Computed values

α-cristobalite SiO2(101) with 4.9 single silanols per nm², reaction O-Si(OH)(OEt)2* + H2O → O-Si(OH)2(OEt)* + EtOH (co-reactant's ligand exchange; following O-H* + Si(OEt)4 → O-Si(OEt)3* + EtOH and then O-Si(OEt)3* + H2O → O-Si(OH)(OEt)2* + EtOH; the grafted Si is bonded to one O of the surface), 1.63 nm² cell / RPBE//r2SCAN+rVV10 (remark: r2SCAN+rVV10 missed its lab check on barriers; a higher saddle may lie on the way) / activation energy Ea measured from the adsorbed state 1.36 eV / transition state energy ETS referenced to the non-interacting reactants 1.07 eV / activation barrier for the reverse reaction, starting from the adsorbed products 1.43 eV
Cl-terminated Si(111) with one Cl per top-layer Si atom, etch step Cl(g) → Cl (on the site's own Si), with the surface's Si-Si and Si-Si (the named bond) parted, and Si-Cl formed (the first reaction of Cl• near the Si-Si back bond of (*Si)2SiCl2; once the site has reacted with 1 Cl2), 1.15 nm² surface cell / rev-vdW-DF2//r2SCAN+rVV10 (remark: r2SCAN+rVV10 missed its lab check on barriers; an adsorbed atom starts beneath the surface; another bond may react more easily; includes the strain of a crowded layer; semilocal DFT tends to lower or remove radicals' barriers) / Ea from the adsorbed state 0.17 eV